Calculated properties

AlH₂F(ads) on IrAl(110) with Al/Ir termination | RPBE//rev-vdW-DF2 (remark: the same calculation in rev-vdW-DF2 missed its lab check; a bond is so stretched that an adsorbate may be little more than its pieces) | E_ads (negative if bound) -3.08 eV | energy of formation from Al(s), HF(g) and H₂(g) -3.50 eV
gaseous WH3, name: tungsten trihydride | ωB97M-V//ωB97X-D3(BJ) (remark: not checked against measurements; a ground state's spin is unsure) | adiabatic ionisation energy to the rearranged cation 8.62 eV
otherwise unpassivated Ge(001)-(2×1), reaction GeH3* → GeH2* + H* (decomposition of an adsorbed fragment; the group's H moves to a surface Ge atom that is three or more bonds from its site, and its Ge atom bonds to a surface Ge atom that is two bonds from its site) at the two atoms of one dimer (Ge-GeH3 and Sn-H), 2.56 nm² supercell | RPBE//r²SCAN+rVV10 (remark: r2SCAN+rVV10 missed its lab check on barriers; a lower path may exist; the saddle covers only part of the step) | reaction barrier 1.26 eV
rhombohedral BaTiO₃, germanium dopant on a barium site (GeBa) | r2SCAN meta-GGA | germanium Bader net charge at a total defect charge of +2 2.35 e | germanium Bader net charge at a total defect charge of 0 1.33 e
low-density amorphous InGaZnO₄ (4.75 g/cm³), Zn atom (bonded to 4 O; 2.38 Å from the defect) at interstitial H (charge -1; as a hydroxyl; nearest metals Zn at 2.4 Å, In at 2.6 Å, In at 2.6 Å, In at 2.9 Å and Zn at 3.2 Å) | r2SCAN meta-GGA (remark: such values missed their lab check; a learned potential made the glass; it may ionize in a larger cell; metals trap two of the electrons, and in HSE06 such forms are almost never as stable as charge +1) | zinc-67 quadrupolar coupling C_Q 18.6 MHz | η (EFG) 0.79
amorphous InGaZnO_x (In/Ga/Zn molar ratio 5/1/3), O atom (bonded to 3 In; to 3 In and 1 Zn without the defect; 2.19 Å from the defect) at an O vacancy (charge +2; the missing O was bonded to 3 In; nearest metals In at 2.1 Å, In at 2.4 Å, In at 2.5 Å, Ga at 3.1 Å and Zn at 3.5 Å) | HSE06 on r²SCAN geometries (remark: such values missed their lab check; a learned potential made the glass) | ¹⁷O NMR quadrupolar coupling parameter C_Q 6.67 MHz
unimolecular gas-phase decomposition of Al(OH)₂ to Al(OH) + OH | PBE0-D3(BJ)//ωB97X-D3(BJ) (remark: not checked against measurements) | bond strength (BDE, 0 K) 3.36 eV
Ir(111), with a quarter layer of O in fcc hollows (2×2), Al atom (bonded to O and 2 C, and to O of the surface) of intact adsorbed AlMe2(OiPr), coverage 0.98 per nm² | r²SCAN on r²SCAN+rVV10 geometries (remark: at best metastable, as a reacted form is lower) | net Bader charge of the aluminum atom in the ground state 2.35 e | final-state partial charge on Al from Bader analysis, including the charge of the core hole 2.56 e | core-hole-induced increase in the adsorbate's Bader electron count (overestimates CT) 0.39
the reaction Ru(dmbd)(CO)3(g) + 3 [Al(N(CH3)2)3]2(g) → RuAl6(s) + dmbd(g) + 9 HN(CH3)2(g) + 9 CH3NCH2(g) + 3 CO(g), dmbd: 2,3-dimethylbutadiene | ωB97M(2) with measured sublimation enthalpies and rev-vdW-DF2's formation energy of the solid (remark: the same calculation in ωB97M-V missed its lab check) | enthalpy of reaction at 298 K 21.90 eV
ordered Hf₀.₅Zr₀.₅O₂ in Pc, aluminum-aluminum pair (AlHf–AlHf), polar orthorhombic phase, Hf and Zr in alternate (001) planes, charge -2, atom: Al with 6 O at 1.85 to 2.22 Å, part of the defect | PBEsol ΔSCF on r²SCAN geometries (remark: such values missed their lab check, which had only other elements) | Al 2p core-level binding energy shift relative to substitutional Al on the Hf site in charge state -1 -0.52 eV
CsCl-type RuAl Σ3 (112)[1-10] symmetric tilt boundary with Cu replacing Al, with 1.15 solute atoms per square nanometre | DFT (PBEsol) (remark: not checked against measurements; a lower, rearranged form isn't counted) | minimum E_seg with respect to an equivalent bulk RuAl site (negative if bound) -0.33 eV
sapphire (Al₂O₃), nitrogen-nitrogen pair (NO–NO), charge +2, spin 1, about C1 symmetry, nucleus: Al with 4 O at 1.74 to 2.08 Å and 2 N at 1.94 to 2.08 Å, 1.94 Å from the atom with the most spin | HSE06 hybrid DFT (remark: the isotropic part lacks core polarization) | principal ²⁷Al hyperfine coupling of smallest magnitude -0.89 MHz | intermediate-magnitude principal value of the ²⁷Al hyperfine tensor -8.42 MHz | aluminum-27 A-tensor principal value with the largest magnitude -10.2 MHz
vacancy-compensated Be-doped wurtzite Al₀.₆₇Sc₀.₃₃N (Be on 18.8% of cation sites, vacancies on 6.25% of N sites), cell and ions relaxed to zero stress, one Al₂₃Sc₁₆Be₉N₄₅ SQS cell, single ferroelectric domain | r²SCAN+rVV10 (remark: not checked against measurements) | 33 component of the piezoelectric stress tensor e 2.71 C/m2 | 31 component of the piezoelectric stress tensor e -0.61 C/m2 | 15 component of the piezoelectric stress tensor e -0.08 C/m2 | e31,eff of a substrate-clamped thin film -2.47 C/m2
Ga-doped anatase TiO₂ with 2 Ga substituting for Ti and 1 oxygen vacancy per 24 formula units, Pm-symmetry configuration, lowest in energy of those found, stress σ = 0 | HSE06 on r²SCAN+rVV10 geometries (remark: not checked against measurements) | calculated energy band gap 3.87 eV
isolated neutral V–As atom pair, lowest electronic state found, relative to the separated-atom limit | scalar-relativistic ωB97M-V (remark: not checked against measurements) | interaction energy ΔE_int at 0.6 Å 697.1 eV | interaction energy ΔE_int at 0.7 Å 419.8 eV | interaction energy ΔE_int at 0.8 Å 264.5 eV | interaction energy ΔE_int at 0.9 Å 168.1 eV | interaction energy ΔE_int at 1 Å 106.8 eV | interaction energy ΔE_int at 1.1 Å 67.63 eV
interstitial O₂ in a-Ga₂O₃, void-adjacent site whose q = 0 configuration is triplet O₂ with neither O metal-bound | DD-PBE0 (remark: a learned potential made the glass; not checked against measurements, and a related check on crystals missed; one site in one model) | (2−/0) CTL below the CBM 1.80 eV | (1−/0) CTL below the CBM 2.00 eV | (2−/1−) CTL below the CBM 1.60 eV
gaseous CoCl(CO), name: carbonylchlorocobalt | ωB97X-D3(BJ) | R_Co–Cl 2.145 angstrom | R_Co–C 1.819 angstrom | bond angle ∠(C–Co–Cl) 180 °
TiO₂ glass, reaction Ti-O + HF → Ti-F + H-O of one molecule with one Ti-O bond, scission of a representative 2.17 Å bond, with 6 O around the attacked titanium and 3 Ti around the leaving oxygen, whose other bonds lie 102° and 112° from it | PBE0-D3(BJ) on r²SCAN+rVV10 geometries (remark: a learned potential made the glass; the molecule splits at another bond first; the attacked bond doesn't fully break) | calculated zone-center band gap of the reacted supercell 4.88 eV
CH₂NH adsorbate on the Si termination of hexagonal MoSi₂(10-11) | rev-vdW-DF2 (remark: this method missed its lab check on binding energies) | ΔG of adsorption at 200 °C and a pressure of 10 Pa, harmonic adsorbate model -0.73 eV | ΔG of adsorption at 300 °C and a pressure of 10 Pa, harmonic adsorbate model -0.45 eV | ΔG of adsorption at 400 °C and a pressure of 10 Pa, harmonic adsorbate model -0.18 eV
wurtzite GaN with Sb on 8.33% of the cation sites, stress-free, one quasi-random Ga44Sb4N48 cell | r²SCAN+rVV10 (remark: not checked against measurements) | lattice parameter a 3.217 angstrom | c-axis length 5.241 angstrom
otherwise H-covered Si(110), band of the bend of SiH bonded to three Si (the lower in wavenumber of 2 such; one mode per cell) at the reacting site before the step SiH3CH3(g) → SiH2CH3* + H* (at two bonded surface atoms (bare Si and bare Si)), 1.3 nm² cell | DFT (PBEsol) (remark: not checked against measurements) | IR band intensity per simulation cell (electric field along the surface normal) 0.3 km/mol
the reaction CHCHO* → HCO* + CH* on Mo(321) | harmonic transition-state theory on r²SCAN+rVV10//rev-vdW-DF2 (remark: the same calculation in rev-vdW-DF2 missed its lab check on barriers) | log10 of the forward rate coefficient in s⁻¹ at 200 °C 3.4 | log10 of the forward rate coefficient in s⁻¹ at 300 °C 5.1 | log10 of the forward rate coefficient in s⁻¹ at 400 °C 6.3 | log10 of the reverse rate constant in s⁻¹ at 300 °C, per site at unit coverages 2.7
V_W+H_ad defect complex in freestanding 2H-WSe₂ (monolayer) | r²SCAN+rVV10 (remark: not checked against measurements) | pair binding energy for neutral defects (> 0 is attractive) 2.22 eV
wurtzite GaN, phosphorus dopant on a nitrogen site (PN), charge state 0, C_3v symmetry | RPBE at r²SCAN's lattice | interatomic distance d_P–Ga from the defect P, averaged over 4 adjacent Ga atoms 2.201 angstrom
polar orthorhombic (Pca21) Hf0.5Zr0.5O2 with Gd on 6.25% of the cation sites and compensating vacancies on 1.56% of the O sites, (001) film at -2% biaxial strain, one quasi-random Hf15Zr15Gd2O63 cell, uniform polarization reversal with oxygen crossing the cation planes, through Pbcm | r²SCAN+rVV10 | average relative displacement of anions and cations on polarization reversal 0.693 angstrom | path-averaged Z* per anion -1.97 e
amorphous InGaZnO_x (In/Ga/Zn molar ratio 3/1/2), In atom (neighbours O at 2.03, 2.08, 2.16, 2.19 and 2.21 Å; nearest metal Zn at 3.13 Å; 2.21 Å from the defect) at an O vacancy (charge +1; the missing O was bonded to 2 In, 1 Ga and 1 Zn; nearest metals Ga at 1.8 Å, In at 2.2 Å, In at 2.6 Å, Zn at 2.7 Å and Ga at 3.7 Å) | LAK on r²SCAN geometries (remark: not checked against measurements; a learned potential made the glass; it may ionize in a larger cell; the isotropic part lacks core polarization; this form is never the stable one in HSE06) | ¹¹⁵In Fermi contact hyperfine coupling 39.0 MHz | ¹¹⁵In HFCC (smallest-magnitude principal component) 31.0 MHz | intermediate-magnitude principal value of the ¹¹⁵In hyperfine tensor 32.0 MHz | principal value of A(¹¹⁵In) with the largest magnitude 54.0 MHz
SiBrCl₃(ads) → SiBrCl₂(ads) + Cl(ads) on Si-terminated TaSi₂(10-12) | r²SCAN+rVV10//rev-vdW-DF2 (remark: not checked against measurements) | reaction energy at infinite separation of the adsorbed species -1.14 eV
the aqueous cleavage of the Si-H bond of Si(GeH3)(SiH3)2-H (a cluster model of SiGe) by OH⁻, 3 further explicit waters, etchant at 1 mol/L, an alternative to the lowest path found, associative path | r²SCAN-D4/SMD//B3LYP-D4 (remark: this method missed its lab check) | ΔG‡(25 °C, largest rise from reactants or any earlier minimum) 74.6 kJ mol⁻¹
gas-phase reaction Mo(NtBu)2(OtBu)2 → Mo(NtBu)2(OtBu) + OtBu | a collision-limit estimate on ωB97M-V//PBE0-D3(BJ) (remark: not checked against measurements) | log10 of the upper limit to the high-pressure-limit rate constant (s⁻¹) at 200 °C -20.7 | log10 of the upper limit to the high-pressure-limit rate constant (s⁻¹) at 300 °C -13.2 | log10 of the upper limit to the high-pressure-limit rate constant (s⁻¹) at 400 °C -8.0
reaction CH₂N* → CH₂* + N* on Al₃Ti(110) | non-spin-polarized r²SCAN+rVV10//rev-vdW-DF2 in VASP (remark: the same calculation in rev-vdW-DF2 missed its lab check; these minima needn't be the lowest) | forward barrier height from the neighbouring reactant-side minimum to the transition state 1.158 eV | reverse barrier height measured from the first local minimum past the saddle point 1.445 eV
amorphous InGaZnO_x (In/Ga/Zn molar ratio 2/1/1), O atom (bonded to 2 In, 1 Ga and 1 Zn; 2.88 Å from the defect) at interstitial H (charge +1; as a hydroxyl; nearest metals In at 2.5 Å, Ga at 2.7 Å, In at 2.7 Å, In at 2.8 Å and In at 3.1 Å) | HSE06 on r²SCAN geometries (remark: such values missed their lab check; a learned potential made the glass) | ¹⁷O NMR quadrupolar coupling parameter C_Q -1.05 MHz
O vacancy with added H near the interface of La-doped HfO2/SiO2 on Si(001), 0.2 Å into the amorphous HfO2 from interface 2, the first interface of SiO2 with HfO2 | HSE06 hybrid DFT (remark: one site in one model; includes a wider rearrangement of the stack; a lower structure may be missing; the passivant doesn't stay bonded at the defect; its depth differs with its charge; not checked against measurements) | passivation energy relative to H₂ molecules (negative if exothermic) with the Fermi level at Si midgap 0.43 eV